Relaxed structures from a DFT study of these cases:
- a 2-atom Mn cluster on monolayer 1T-PtSe2
- a single Mn adatom on monolayer 1T-PtSe2
- a 3-atom Mn cluster on monolayer 1T-PtSe2
- a 4-atom Mn cluster on monolayer 1T-PtSe2
- a 5-atom Mn cluster on monolayer 1T-PtSe2
- a 6-atom Mn cluster on monolayer 1T-PtSe2

They can include metastable forms and reference structures, such as a clean host or a free molecule. Learned potentials proposed many of the starting structures, and made any amorphous part.

A slab (Mn6Pt16Se32, net moment 1 μB), relaxed in r2SCAN+rVV10:
54
Lattice="14.7368 0 0 7.3684 12.7624 0 0 0 21.2" pbc="T T F"
Se 11.056 2.243 1.945
Se 9.212 5.319 1.917
Se 12.904 5.327 1.92
Se 7.574 8.421 1.863
Se 11.054 8.514 1.918
Se 14.601 8.457 1.912
Se 3.686 2.114 2.029
Se 7.385 2.145 2.018
Se 14.726 2.131 2.016
Se 5.526 5.316 1.998
Se 16.578 5.316 2.003
Se 18.424 8.535 2.018
Se 9.224 11.673 2.026
Se 12.871 11.667 2.028
Se 16.56 11.691 2.021
Se 20.258 11.673 2.022
Pt 11.055 6.388 3.239
Pt 5.612 9.516 3.228
Pt 11.04 0.049 3.276
Pt 5.532 3.195 3.342
Pt 16.574 3.191 3.34
Pt 9.22 3.256 3.307
Pt 12.892 3.252 3.304
Pt 3.685 6.38 3.326
Pt 7.415 6.369 3.286
Pt 14.7 6.375 3.298
Pt 9.275 9.533 3.314
Pt 12.836 9.532 3.32
Pt 16.511 9.544 3.263
Pt 22.094 12.751 3.344
Pt 11.05 12.749 3.361
Pt 14.739 12.756 3.351
Se 11.058 4.31 4.624
Se 5.567 7.41 4.647
Se 9.244 7.41 4.622
Se 12.864 7.411 4.628
Se 1.826 1.06 4.67
Se 5.537 1.062 4.668
Se 3.683 4.253 4.659
Se 7.374 4.272 4.659
Se 14.734 4.27 4.658
Se 16.547 7.422 4.667
Se 7.399 10.571 4.741
Se 11.052 10.622 4.693
Se 9.228 1.175 4.785
Se 12.871 1.157 4.758
Se 14.686 10.564 4.784
Se 18.355 10.715 4.81
Mn 20.155 9.472 6.083
Mn 11.065 0.251 6.184
Mn 16.601 9.439 6.184
Mn 15.959 12.034 6.455
Mn 20.9 12.025 6.48
Mn 18.405 10.826 7.531

A slab (Mn6Pt16Se32, net moment 6 μB), relaxed in r2SCAN+rVV10:
54
Lattice="14.7368 0 0 7.3684 12.7624 0 0 0 21.2" pbc="T T F"
Se 16.432 4.518 1.038
Pt 17.787 6.401 1.594
Se 5.329 5.316 1.729
Pt 15.086 6.416 1.679
Se 12.803 5.321 1.85
Se 3.654 2.013 1.876
Se 14.6 2.022 1.913
Se 10.993 2.138 1.945
Se 7.317 2.15 1.922
Se 18.42 8.723 1.933
Se 12.869 11.756 1.943
Se 9.114 5.368 2
Se 14.742 8.755 1.984
Se 20.228 11.631 2.034
Se 9.185 11.749 1.966
Se 16.55 11.699 2.003
Se 7.421 8.549 2.099
Se 11.037 8.48 2.204
Pt 1.762 3.051 3.12
Pt 5.413 3.211 3.175
Pt 12.863 3.189 3.25
Pt 3.673 0.004 3.3
Pt 7.329 0.019 3.289
Pt 11.029 0.016 3.31
Pt 9.12 3.197 3.274
Pt 7.269 6.377 3.264
Pt 22.075 12.738 3.327
Pt 9.216 9.599 3.447
Pt 12.899 9.566 3.436
Pt 16.616 9.627 3.403
Pt 10.977 6.415 3.485
Pt 5.58 9.578 3.456
Mn 16.417 5.72 3.785
Mn 4.255 6.587 3.886
Mn 13.659 6.675 3.943
Se 7.236 4.251 4.544
Se 1.815 1.063 4.639
Se 5.499 1.126 4.588
Se 9.165 1.079 4.609
Se 12.863 1.085 4.626
Se 3.568 4.112 4.629
Se 10.995 4.167 4.629
Se 14.718 4.105 4.663
Se 7.397 10.695 4.747
Se 14.73 10.688 4.697
Se 18.448 10.701 4.71
Mn 8.914 7.421 4.803
Se 11.027 10.704 4.797
Se 16.934 7.719 5.034
Se 6.093 7.674 5.083
Mn 11.664 8.333 5.361
Mn 11.259 5.932 6.35
Se 13.47 7.019 6.362
Se 9.811 7.755 7.019

A slab (Mn6Pt16Se32, net moment 3 μB), relaxed in PBEsol:
54
Lattice="14.8016 0 0 7.4008 12.8186 0 0 0 21.2933" pbc="T T F"
Se 7.435 8.449 1.729
Se 19.896 11.806 1.706
Se 18.231 8.446 1.812
Se 9.665 11.88 1.936
Se 14.828 2.258 1.96
Se 5.554 5.289 2.008
Se 16.615 5.306 1.958
Se 12.899 5.384 2.035
Se 11.262 8.473 2.034
Se 14.747 8.537 2.018
Se 9.309 5.296 2.108
Se 16.584 11.773 2.146
Pt 7.365 12.591 2.149
Se 3.786 2.12 2.204
Se 7.437 2.119 2.222
Se 11.148 2.082 2.252
Se 12.897 11.772 2.301
Pt 20.187 9.554 2.868
Pt 9.321 9.617 3.056
Pt 18.451 6.408 3.225
Pt 7.412 6.428 3.25
Pt 14.782 6.392 3.298
Pt 16.582 9.562 3.327
Pt 13.011 3.186 3.409
Pt 1.9 3.263 3.372
Pt 11.135 6.395 3.416
Pt 7.408 0.003 3.541
Pt 5.598 3.241 3.466
Pt 9.292 3.204 3.487
Pt 12.969 9.576 3.457
Pt 18.458 12.776 3.499
Pt 3.753 0.091 3.667
Se 7.25 10.804 3.795
Mn 14.854 1.248 4.325
Se 5.559 7.54 4.459
Se 16.634 7.427 4.582
Se 9.155 7.58 4.588
Se 18.56 10.528 4.589
Se 11.175 4.263 4.743
Se 14.833 4.293 4.665
Se 3.741 4.398 4.672
Se 7.436 4.382 4.703
Se 12.997 7.429 4.697
Se 9.261 1.08 4.836
Se 14.815 10.633 4.768
Se 5.657 1.162 4.895
Se 10.825 10.564 4.893
Se 2.338 1.567 5.222
Se 12.704 0.721 5.305
Mn 5.884 9.698 5.621
Mn 8.53 9.805 5.648
Mn 9.091 12.212 5.732
Mn 21.654 11.889 5.751
Mn 7.327 10.652 7.532

A slab (Mn6Pt16Se32, net moment 2 μB), relaxed in rev-vdW-DF2:
54
Lattice="14.8747 0 0 7.4374 12.8819 0 0 0 21.3984" pbc="T T F"
Se 14.869 2.353 1.715
Se 16.748 5.562 1.842
Se 7.424 8.524 1.839
Se 9.715 11.862 1.81
Se 20.039 11.851 1.816
Se 12.962 5.583 1.863
Se 11.33 8.517 1.949
Se 18.435 8.518 1.931
Se 14.886 8.667 1.999
Se 5.567 5.322 2.087
Se 9.304 5.331 2.11
Pt 7.439 12.745 2.089
Se 3.721 2.074 2.214
Se 7.44 2.139 2.245
Se 11.157 2.055 2.245
Se 13.04 11.868 2.208
Se 16.722 11.892 2.212
Pt 9.407 9.656 3.077
Pt 20.352 9.655 3.091
Pt 13.047 3.274 3.242
Pt 16.691 3.268 3.236
Pt 14.866 6.468 3.246
Pt 18.543 6.436 3.339
Pt 11.188 6.447 3.38
Pt 7.43 6.463 3.358
Pt 13.06 9.639 3.399
Pt 16.709 9.643 3.389
Pt 5.56 3.231 3.509
Pt 9.315 3.226 3.518
Pt 7.441 0.019 3.589
Pt 11.174 12.871 3.591
Pt 18.596 12.853 3.624
Se 7.442 11.006 3.892
Mn 14.802 1.54 4.179
Se 14.872 4.33 4.566
Se 3.602 4.303 4.691
Se 11.266 4.297 4.711
Se 13.063 7.479 4.679
Se 16.687 7.474 4.657
Se 5.595 7.58 4.662
Se 9.237 7.606 4.693
Se 7.433 4.375 4.786
Se 11.083 10.624 4.803
Se 18.637 10.603 4.751
Se 14.881 10.69 4.813
Se 5.577 1.119 4.931
Se 9.304 1.115 4.937
Se 12.983 0.616 5.439
Se 1.966 0.814 5.352
Mn 8.779 9.904 5.72
Mn 6.055 9.9 5.772
Mn 7.509 12.136 5.892
Mn 9.735 11.793 6.926
Mn 7.577 10.637 7.67

A slab (Mn6Pt16Se32, net moment 1.6 μB), relaxed in PBEsol:
54
Lattice="14.8016 0 0 7.4008 12.8186 0 0 0 21.2933" pbc="T T F"
Se 11.102 2.357 1.943
Se 18.501 8.49 1.928
Se 16.565 11.759 1.914
Se 20.44 11.76 1.914
Se 9.251 5.375 2.009
Se 12.951 5.375 2.009
Se 7.566 8.475 1.964
Se 11.102 8.52 1.987
Se 14.635 8.475 1.963
Se 7.402 2.155 2.107
Se 14.8 2.156 2.108
Se 5.556 5.322 2.096
Se 16.646 5.322 2.096
Se 9.271 11.731 2.13
Se 12.931 11.731 2.129
Se 3.699 2.122 2.15
Pt 11.102 0.073 3.05
Pt 5.611 9.579 3.135
Pt 16.591 9.579 3.134
Pt 9.26 3.279 3.349
Pt 12.942 3.279 3.35
Pt 11.101 6.419 3.31
Pt 5.559 3.204 3.424
Pt 16.644 3.204 3.426
Pt 3.7 6.41 3.361
Pt 7.433 6.411 3.356
Pt 14.77 6.411 3.356
Pt 9.308 9.575 3.37
Pt 12.894 9.576 3.37
Pt 11.101 12.805 3.446
Pt 14.822 12.789 3.389
Pt 22.183 12.789 3.389
Se 18.503 10.722 4.392
Se 5.535 7.54 4.634
Se 16.667 7.54 4.634
Se 1.812 1.049 4.715
Se 5.589 1.05 4.715
Se 9.351 1.094 4.666
Se 12.853 1.094 4.669
Se 3.701 4.288 4.703
Se 7.414 4.295 4.694
Se 11.101 4.33 4.653
Se 14.787 4.296 4.695
Se 9.28 7.449 4.658
Se 12.923 7.45 4.658
Se 7.331 10.554 4.734
Se 14.871 10.555 4.731
Se 11.101 10.654 4.721
Mn 18.502 12.703 5.822
Mn 17.008 9.626 5.963
Mn 20 9.624 5.964
Mn 16.171 12.007 6.241
Mn 20.835 12.007 6.245
Mn 18.504 11.005 7.385

A slab (Mn6Pt16Se32, net moment 1.4 μB), relaxed in rev-vdW-DF2:
54
Lattice="14.8747 0 0 7.4374 12.8819 0 0 0 21.3984" pbc="T T F"
Se 11.157 2.333 1.947
Se 7.596 8.523 1.942
Se 14.717 8.522 1.941
Se 11.156 8.566 1.947
Se 9.295 5.392 1.975
Se 13.018 5.392 1.977
Se 18.594 8.55 1.962
Se 16.678 11.807 1.951
Se 20.51 11.805 1.953
Se 3.719 2.137 2.105
Se 7.443 2.166 2.078
Se 14.866 2.165 2.079
Se 5.58 5.358 2.07
Se 16.731 5.359 2.07
Se 9.317 11.793 2.085
Se 12.994 11.792 2.084
Pt 11.156 0.057 3.154
Pt 5.641 9.622 3.197
Pt 16.672 9.623 3.195
Pt 11.156 6.451 3.301
Pt 5.584 3.223 3.419
Pt 16.727 3.222 3.417
Pt 9.306 3.291 3.357
Pt 13.005 3.291 3.36
Pt 3.719 6.439 3.38
Pt 7.476 6.44 3.358
Pt 14.837 6.441 3.359
Pt 9.358 9.627 3.36
Pt 12.955 9.626 3.359
Pt 7.424 12.857 3.393
Pt 11.156 12.871 3.433
Pt 14.888 12.858 3.391
Se 18.593 10.752 4.575
Se 1.829 1.061 4.74
Se 5.609 1.06 4.739
Se 3.717 4.301 4.738
Se 7.45 4.314 4.726
Se 14.863 4.314 4.726
Se 11.154 4.357 4.686
Se 5.585 7.544 4.7
Se 9.331 7.492 4.682
Se 12.981 7.493 4.682
Se 16.727 7.545 4.7
Se 11.157 10.712 4.743
Se 9.37 1.113 4.756
Se 12.942 1.111 4.756
Se 7.407 10.637 4.787
Se 14.905 10.637 4.787
Mn 18.593 12.836 5.994
Mn 16.953 9.643 6.08
Mn 20.228 9.642 6.083
Mn 16.215 12.085 6.41
Mn 20.972 12.082 6.414
Mn 18.586 10.951 7.469
